1. monoclinic Ag₈Au₂Ga in C2/m: r2SCAN minimum Ag–Ga interatomic distance 2.86 angstrom, closest Ag–Ag contact distance 2.87 angstrom, minimum Ag–Au interatomic distance 2.89 angstrom